Computed values

Compound; Case; Functional; Remark; Mean length of the bonds involved in the stretch [angstrom]; Longitudinal interatomic force constant (Cartesian IFC) of the bond [eV/Å²]; Relative contribution of the named vibration to the band [%]
α-cristobalite SiO2(101) with 4.9 single silanols per nm²; "band of the Si-O stretch of OH bonded to Si (mixed with the motion of the slab's own bonds; the lower in wavenumber of 2 such; one mode per cell) at the reacting site after the step O-SiMe3* + HfCl4 → O-HfCl3* + SiMe3Cl (earlier: SiMe3(NMe2) binds at O-H and loses NMe2 as HNMe2), 1.6 nm² cell"; r²SCAN+rVV10; the product may have lower forms; 1.634; 25.3; 72